{"compound": "atomic Zn adsorbed on Mo(110)", "method": "rev-vdW-DF2", "remark": "this method missed its lab check on binding energies", "adsorption Gibbs free energy ΔG_ads(T, p) at T = 200 °C and p = 10 Pa, harmonic approximation [eV]": -0.53, "adsorption Gibbs free energy ΔG_ads(T, p) at T = 300 °C and p = 10 Pa, harmonic approximation [eV]": -0.34, "adsorption Gibbs free energy ΔG_ads(T, p) at T = 400 °C and p = 10 Pa, harmonic approximation [eV]": -0.14}
{"compound": "the aqueous equilibrium [Sn(OH)4(H2O)2] + C2H4O2 ⇌ [Sn(C2H3O2)(OH)3(H2O)2] + H2O", "system": "ligand, in any protonation state: acetate", "method": "PBE0-D3(BJ)/SMD//B3LYP-D4 with 12 explicit outer waters", "remark": "not checked against measurements, and ωB97M-V/SMD's mean absolute error on binding constants is 1.8 log units", "base-10 logarithm of the equilibrium constant at 25 °C": 3.5}
{"compound": "the gas-phase dissociative electron attachment e⁻ + Mo(NtBu)F → Mo(NtBu) + F⁻", "method": "ωB97M-V//ωB97X-D3(BJ)", "remark": "not checked against measurements; a ground state's spin is unsure", "0 K thermochemical limit for the reaction [eV]": 2.86}
{"compound": "gas-phase reaction CH3C(CH2)OH → CH3C(CH2)O + H", "method": "ωB97M-V//PBE0-D3(BJ)", "reaction enthalpy Δ_rH at T = 298 K [kJ/mol]": 352.7}
{"compound": "baddeleyite (ZrO₂)", "system": "Cl at the O position, charge +2, spin 1/2, on the O site with 3 Zr at a mean 2.09 Å, about C1 symmetry, nucleus: Zr with 7 O at 2.06 to 2.30 Å and 1 Cl at 2.95 Å, 2.19 Å from the atom with the most spin", "method": "DD-PBE0 on HSE06 geometries", "remark": "this charge is never the stable one", "quadrupolar coupling constant of ⁹¹Zr [MHz]": -32.6, "Voronoi spin population of the atom [electrons]": -0.009}
{"compound": "polar orthorhombic (Pca21) ZrO2 with Gd on 12.5% of the cation sites and Nb on 12.5% of the cation sites", "system": "stress-free, one quasi-random Zr24Gd4Nb4O64 cell, uniform polarization reversal with oxygen crossing the cation planes, through Pbcm", "method": "DFT-PBEsol", "remark": "the same calculation in r2SCAN+rVV10 missed its lab check; real films switch at far lower fields", "intrinsic coercive field from the maximum slope of the switching path, forward [MV/cm]": 13.3, "theoretical intrinsic coercivity from the steepest slope of the polarization-reversal path, backward [MV/cm]": 14.0}
{"compound": "(2×2) oxygen-covered Ru(0001) surface (¼ ML in threefold hcp sites)", "system": "reaction Ru(EtCp)2 → Ru(EtCp)* + EtCp* (Ru(EtCp)2 = bis(ethylcyclopentadienyl)ruthenium), 1.01 nm² supercell, gas pressure 10 Pa", "method": "transition-state theory on optB88-vdW//r2SCAN+rVV10", "remark": "r2SCAN+rVV10 missed its lab check on sticking probabilities; a structure isn't fully relaxed; crowded by its periodic images; the product can fall back, so it assumes a further step that takes 1 s; the saddle may be that of another motion; with estimated vibrations", "lg(r_net / s⁻¹) per site, competing pathways excluded, T = 150 °C": -6.8, "lg(r_net / s⁻¹) per site, competing pathways excluded, T = 250 °C": -3.9, "lg(r_net / s⁻¹) per site, competing pathways excluded, T = 350 °C": -4.9, "lg(r_net / s⁻¹) per site, competing pathways excluded, T = 450 °C": -6.1}
{"compound": "the reaction CH3CH(C)NC(CH3)NCH(CH)CH3* → CH3CH(CH)NC(CH3)N* + CH3CHC* on Co(0001)", "method": "r2SCAN+rVV10//rev-vdW-DF2", "remark": "not checked against measurements; its magnetic state may differ from rev-vdW-DF2's", "reaction energy relative to isolated adsorbed species, without coadsorbate interactions [eV]": -0.90}
{"compound": "Si(100)-(2×1):H with one H on each dimer atom", "system": "etch step (*Si)2(*SiH)SiH + H2O2(g) → (*Si)2SiH(OH) + *SiH(OH) (H2O2 breaking the Si-Si dimer bond), cell area 1.18 nm²", "method": "RPBE//r2SCAN+rVV10", "remark": "r2SCAN+rVV10 missed its lab check on barriers; a higher saddle may lie on the way; a lower path may exist; other bonds change too; the etchant has already bound at the start; the saddle covers only part of the step; the saddle may be that of another motion", "reverse activation barrier, E_a,rev [eV]": 5.00}
{"compound": "isolated neutral Zr–Ba atom pair", "system": "lowest potential curve found, separated-atom asymptote set to zero", "method": "scalar-relativistic CCSD(T)", "remark": "not checked against measurements", "E_int at R = 1.4 Å [eV]": 60.64, "E_int at R = 1.5 Å [eV]": 41.14, "E_int at R = 1.6 Å [eV]": 27.86, "E_int at R = 1.8 Å [eV]": 12.47, "E_int at R = 2 Å [eV]": 5.057, "E_int at R = 2.2 Å [eV]": 1.543}
{"compound": "Si vacancy near the pseudomorphic Si₀.₅Ge₀.₅/Si(001) interface", "system": "depth in Si₀.₅Ge₀.₅ = 7.7 Å relative to interface 1, first-shell neighbours 2×Ge, 2×Si", "method": "DFT-HSE06", "remark": "one site in one model; this method missed its lab check", "E(0/-1) − E_V, with E_V of Si₀.₅Ge₀.₅ [eV]": 0.40, "trap level (0/-1) below E_C of Si₀.₅Ge₀.₅ [eV]": 0.34, "E_t − E_v (0/-1), Si [eV]": 0.91, "CTL (0/-1) depth below the Si CBM [eV]": 0.22, "E(-1/-2) − E_V, with E_V of Si₀.₅Ge₀.₅ [eV]": 0.65, "trap level (-1/-2) below E_C of Si₀.₅Ge₀.₅ [eV]": 0.09}
{"compound": "gas-phase reaction BaI2 → BaI + I", "method": "ωB97M-V//PBE0-D3(BJ)", "remark": "not checked against measurements", "bond strength as the dissociation enthalpy at T = 298 K [kJ/mol]": 361.9, "Δ_rG (298 K, 1 bar) [kJ/mol]": 330, "Δ_rG (500 K, 1 bar) [kJ/mol]": 307, "Δ_rG (700 K, 1 bar) [kJ/mol]": 283}
{"compound": "low-density a-InGaZnO₄ (ρ = 4.75 g/cm³)", "system": "O atom (bonded to 3 In and 1 Zn; 3.18 Å from the defect) at an O vacancy (charge 0; the missing O was bonded to 3 In; nearest metals In at 1.8 Å, In at 1.9 Å, In at 2.3 Å, Ga at 3.2 Å and Zn at 3.6 Å)", "method": "DFT-r2SCAN", "remark": "such values missed their lab check; a learned potential made the glass", "¹⁷O NMR quadrupolar coupling parameter C_Q [MHz]": 3.39, "asymmetry parameter η of the electric field gradient tensor": 0.17}
{"compound": "aqueous cleavage of the Si-O bond of SiF3-OSi(CH3)3 (a cluster model of a silylated oxide or low-k film) by HF with H3O⁺", "system": "explicit solvation by 3 extra waters, 1 molar etchant in preassociated form, associative channel", "method": "r2SCAN-D4/SMD//B3LYP-D4", "remark": "this method missed its lab check", "ΔG‡(25 °C, largest rise from reactants or any earlier minimum) [kJ/mol]": 54.4, "per-bond log10 TST rate (rate in s⁻¹) for 1 M preassociated etchant at T = 25 °C": 3.3}
{"compound": "gaseous InMe(AsH3)", "system": "name: (arsine)(methyl)indium", "method": "ωB97M-V without VV10//ωB97X-D3(BJ)", "remark": "not checked against measurements", "mean static electronic polarizability ⟨α⟩ [Å³]": 15.5}
{"compound": "zinc-blende InP", "space_group": "F-43m", "system": "Fe on In's site, net spin 5 μB at charge 0 and 4 μB at charge -1", "method": "DFT-r2SCAN", "remark": "this level is far from its measurements", "ΔQ (0/-1) [amu^½ Å]": 1.25, "maximum atomic displacement between charge states 0 and -1 [Å]": 0.03}